trigonal Cs2LiScI6 (P-3m1) / r²SCAN+rVV10 / V/N: 39.7 Å³/atom
rhombohedral indium triphosphide (InP3) (R-3m) / r²SCAN+rVV10 / ρ_calc: 4.30 g cm⁻³ / decomposition energy (negative if stable): 24 meV per atom / atomisation energy per atom: 3.47 eV/atom / density of states at the Fermi energy: 0.10 per eV per atom
hexagonal Na2CdSn (P6_3/mmc) / DFT (r2SCAN) / formation energy from the elements: -0.28 eV/atom
monoclinic MgTeO4 (P2_1/c) / DFT (r2SCAN) / m_h* along the heaviest direction: 3.036 m₀ / splitting between the top two valence bands at the VBM: 0.30 eV